{"formula": "ordered GeTe0.5S0.5", "case": "nanosheet", "xc": "SCAN", "remark": "doubtful: it includes the strain energy of another functional's geometry", "mixing enthalpy ΔH_mix with respect to GeS and GeTe in the same 2D structure [meV/atom]": 31.50}